Compound, Symmetry, Theory, Result
GeZnSSe, "P-6m2, no. 187", rev-vdW-DF2, atomic volume 27 Å³ per atom
TaNbRu6, P4/mmm, DFT (PBEsol), electronic DOS in a window of about ±0.2 eV centered on the Fermi energy 1.136 states/eV per atom